Simulation summary

With HSE06, we obtain for Cd2Hg4Zn6Te3Se9 [Fmm2] (remark: doubtful: it includes the strain energy of another functional's geometry) a CdHg2Zn3Se6–CdHg2Zn3Te6 mixing energy (Pmm2 endmembers as reference) of 9.963 meV atom⁻¹.

Calculations on Cd2Hg4Zn6Te5Se7 [C2] with HSE06 (remark: doubtful: it includes the strain energy of another functional's geometry) yield a CdHg2Zn3Se6–CdHg2Zn3Te6 mixing energy (Pmm2 endmembers as reference) of 7.324 meV atom⁻¹.